Calculated properties

Calculations on MoMn₂AlB₄ [Pmmm, #47] with r²SCAN yield an aggregate compressional wave velocity VP of 8.272 km s⁻¹, a transverse elastic wave velocity in the polycrystal of 4.965 km s⁻¹ and a Debye temperature derived from elastic moduli of 778.4 K.
Calculations on RbCdCl₃ [Pm3̄m, #221] (on the lattice of RbMnCl3) with GGA-PBEsol yield an aggregate compressional wave velocity VP of 4.738 km s⁻¹, a transverse elastic wave velocity in the polycrystal of 2.245 km s⁻¹ and a Debye temperature derived from elastic moduli of 259.6 K.
Calculations on Li2O [Fm-3m] with MACE-MPA-0 (machine-learned potential) yield an aggregate compressional wave velocity VP of 9.065 km s⁻¹, a transverse elastic wave velocity in the polycrystal of 5.422 km s⁻¹ and a Debye temperature derived from elastic moduli of 877.0 K.
With GGA-PBEsol, we obtain for ordered Mg₀.₂₅Zn₀.₇₅Po [P4̄3m, #215] an aggregate compressional wave velocity VP of 2.928 km s⁻¹, a transverse elastic wave velocity in the polycrystal of 1.458 km s⁻¹ and a Debye temperature derived from elastic moduli of 152.8 K.
Calculations on Sr₂FeTaO₆ [Fm3̄m, #225] with GGA-PBEsol (remark: doubtful: two programs disagree under PBEsol) yield an aggregate compressional wave velocity VP of 5.889 km s⁻¹, a transverse elastic wave velocity in the polycrystal of 3.228 km s⁻¹ and a Debye temperature derived from elastic moduli of 462.2 K.
Calculations on V3PtN [Pm-3m] with MACE-MPA-0 (machine-learned potential) yield an aggregate compressional wave velocity VP of 6.207 km s⁻¹, a transverse elastic wave velocity in the polycrystal of 3.211 km s⁻¹ and a Debye temperature derived from elastic moduli of 465.8 K.
Calculations on IrRuZnGa [F4̄3m, #216] with PET-OMat-S (machine-learned potential) yield an aggregate compressional wave velocity VP of 4.998 km s⁻¹, a transverse elastic wave velocity in the polycrystal of 2.606 km s⁻¹ and a Debye temperature derived from elastic moduli of 360.6 K.
With GGA-PBEsol, we obtain for ScPdGa [P-6m2] an aggregate compressional wave velocity VP of 4.836 km s⁻¹, a transverse elastic wave velocity in the polycrystal of 2.417 km s⁻¹ and a Debye temperature derived from elastic moduli of 314.5 K.
With MACE-MPA-0 (machine-learned potential), we obtain for MgNi₂ [Fd3̄m, #227] an aggregate compressional wave velocity VP of 5.792 km s⁻¹, a transverse elastic wave velocity in the polycrystal of 3.132 km s⁻¹ and a Debye temperature derived from elastic moduli of 440.9 K.
With PET-OMat-S (machine-learned potential), we obtain for TaMo₂ [Fd3̄m, #227] (on the lattice of TaCr2) an aggregate compressional wave velocity VP of 6.377 km s⁻¹, a transverse elastic wave velocity in the polycrystal of 2.310 km s⁻¹ and a Debye temperature derived from elastic moduli of 325.2 K.
Calculations on TaTiCo₆ [Pmm2, #25] with r²SCAN (remark: doubtful) yield an aggregate compressional wave velocity VP of 5.441 km s⁻¹, a transverse elastic wave velocity in the polycrystal of 2.860 km s⁻¹ and a Debye temperature derived from elastic moduli of 415.2 K.
With MACE-MPA-0 (machine-learned potential), we obtain for In₃GaO [Pm3̄m, #221] an aggregate compressional wave velocity VP of 2.559 km s⁻¹, a transverse elastic wave velocity in the polycrystal of 1.132 km s⁻¹ and a Debye temperature derived from elastic moduli of 138.1 K.
Calculations on WAu₇ [Fm3̄m, #225] with PET-OMat-S (machine-learned potential) yield an aggregate compressional wave velocity VP of 3.085 km s⁻¹, a transverse elastic wave velocity in the polycrystal of 0.969 km s⁻¹ and a Debye temperature derived from elastic moduli of 126.0 K.
With MACE-MPA-0 (machine-learned potential), we obtain for Ti₂Co₆B [Fm3̄m, #225] an aggregate compressional wave velocity VP of 6.111 km s⁻¹, a transverse elastic wave velocity in the polycrystal of 3.214 km s⁻¹ and a Debye temperature derived from elastic moduli of 480.4 K.
With HSE, we obtain for vacancy-ordered double perovskite Cs₂TeCl₆ [Fm3̄m, #225] (remark: doubtful: two programs disagree under PBEsol) an aggregate compressional wave velocity VP of 2.146 km s⁻¹.
With PET-MAD-S 1.6 (machine-learned potential), we obtain for NaBaSrO6At [F-43m] an aggregate compressional wave velocity VP of 5.024 km s⁻¹, a transverse elastic wave velocity in the polycrystal of 2.941 km s⁻¹ and a Debye temperature derived from elastic moduli of 395.6 K.